compound  symmetry  theory  remark  mixing energy relative to In$_{3}$Se and Y$_{3}$Se in the R-3m structure [meV atom⁻¹]
Y$_{7}$In$_{2}$Se$_{3}$  C2/m  mBEEF  doubtful: it includes the strain energy of another functional's geometry  -314.4